Computed values

When Cu1 Eu1 O6 Te1 in P-31c, No. 163 is calculated with r²SCAN, the mean on-site interatomic force constant (IFC) for Eu is 154 N/m, the mean on-site interatomic force constant (IFC) for Cu is 317 N/m, the mean on-site interatomic force constant (IFC) for Te is 685 N/m and the mean on-site interatomic force constant (IFC) for O is 213 N/m. When electron transport in tetragonal bismuth oxide iodide in P4/nmm, No. 129 is calculated with r²SCAN+SOC, the peak τ-scaled power factor σS²/τ at 900 K under the constraint abs(S) ≥ 100 μV K⁻¹ is 17 ×10¹⁰ W/(m K² s).